Simulation summary

With mBEEF, we obtain for the (110) surface of TaRu3Al2 (space group P4/mmm) (4.3 Å film) (remark: doubtful: it includes the strain energy of another functional's geometry) a surface energy of 2.7 J m-2.
With DFT-HSE06, we obtain for the (100) monoclinic Pd8As2P surface (space group C2/m, monoclinic) (13.5 Å thick) (remark: doubtful: it includes the strain energy of another functional's geometry) a surface energy of 1.2 J m-2.
With WC, we obtain for the (10-10) surface of Ca3RhIn3Ge2 (space group P-62m) (19.0 Å film) (remark: doubtful: it includes the strain energy of another functional's geometry) a surface energy of 1.0 J m-2.
Calculations on the (110) tetragonal IrCo2Ni2Al5 surface (space group P4mm, tetragonal) (8.2 Å thick) with MS-B86bl (remark: doubtful: it includes the strain energy of another functional's geometry) yield a surface energy of 2.0 J m-2.
With PET-MAD-S 1.6 (machine-learned potential), we obtain for the (0001) hexagonal TaRu3 surface (space group P63/mmc, hexagonal) (6.5 Å thick) a surface energy of 2.6 J m-2.
With rev-vdW-DF2, we obtain for the (10-10) beta-Nb2C surface (10.9 Å thick) (remark: doubtful: it includes the strain energy of another functional's geometry) a surface energy of 3.3 J m-2.
Calculations on the (110) tetragonal Hf3RuPd2 surface (space group P4/mmm, tetragonal) (6.8 Å thick) with DFT-r2SCAN yield a surface energy of 1.7 J m-2.
Calculations on the (001) orthorhombic Pt4Sn surface (space group Imma, orthorhombic) (22.0 Å thick) with DFT-HSE06 (remark: doubtful: it includes the strain energy of another functional's geometry) yield a surface energy of 1.7 J m-2.
Calculations on the (110) tetragonal SrCa2Ga surface (space group P4/mmm, tetragonal) (5.3 Å thick) with DFT-PBEsol yield a surface energy of 0.5 J m-2.
Calculations on the (11-20) rhombohedral BaLaNO surface (space group R3m, rhombohedral) (5.7 Å thick) with TM (remark: doubtful: it includes the strain energy of another functional's geometry) yield a surface energy of 1.2 J m-2.
With DFT-HSE06, we obtain for the (10-11) hexagonal Ca5Pb3 surface (space group P63/mcm, hexagonal) (5.2 Å thick) (remark: doubtful: it includes the strain energy of another functional's geometry) a surface energy of 0.6 J m-2.
With rev-vdW-DF2, we obtain for the (10-10) surface of TiNb2Ru3 (space group P-3m1) (11.4 Å film) (remark: doubtful: it includes the strain energy of another functional's geometry) a surface energy of 2.5 J m-2.
Calculations on the (11-20) rhombohedral SrHfP2 surface (space group R3m, rhombohedral) (5.7 Å thick) with r2SCAN+SOC (remark: doubtful: it includes the strain energy of another functional's geometry) yield a surface energy of 1.2 J m-2.
Calculations on the (110) monoclinic Ta6Ru5Rh surface (space group C2/m, monoclinic) (8.1 Å thick) with MS1 (remark: doubtful: it includes the strain energy of another functional's geometry) yield a surface energy of 3.2 J m-2.
With DFT-PBEsol, we obtain for the (100) orthorhombic Sr2InAs2 surface (space group Cmc21, orthorhombic) (4.3 Å thick) a surface energy of 0.6 J m-2.
Calculations on the (010) orthorhombic Sc6Au5Ag surface (space group Cmmm, orthorhombic) (21.5 Å thick) with DFT-PBEsol yield a surface energy of 1.2 J m-2.
With DFT-PBEsol, we obtain for the (10-11) rhombohedral KRuO3 surface (space group R-3m, rhombohedral) (8.9 Å thick) a surface energy of 0.5 J m-2.
With PET-OMAD-S (machine-learned potential), we obtain for the (010) surface of Ag5Sn (space group C2/m) (8.8 Å film) a surface energy of 1.1 J m-2.
With DFT-HSE06, we obtain for the (101) facet of low cristobalite (SiO2) (12.3 Å thick) a surface energy of 0.6 J m-2. In the lab, SiO2 (amorphous) shows a mean surface energy of 0.26 J/m² (siloxane (Si-O-Si) surface).
Calculations on the (11-20) trigonal InGeGaTe3 surface (space group P3m1, trigonal) (4.2 Å thick) with MACE-MPA-0 (machine-learned potential) yield a surface energy of 0.1 J m-2.
With DFT-r2SCAN, we obtain for the (100) surface of TiTaNb (space group I4mm) (8.2 Å film) a surface energy of 2.1 J m-2.
Calculations on the (110) cubic Mg2NbIr surface (space group F-43m, cubic) (13.5 Å thick) with r2SCAN+rVV10 (remark: doubtful: it includes the strain energy of another functional's geometry) yield a surface energy of 1.9 J m-2.
Calculations on the (010) orthorhombic ZrTi2WN2 surface (space group Amm2, orthorhombic) (13.8 Å thick) with DFT (LDA) (remark: doubtful: it includes the strain energy of another functional's geometry) yield a surface energy of 2.4 J m-2.
Calculations on the (11-20) rhombohedral Cr2C surface (space group R-3m, rhombohedral) (6.9 Å thick) with PET-OMat-S (machine-learned potential) yield a surface energy of 3.1 J m-2.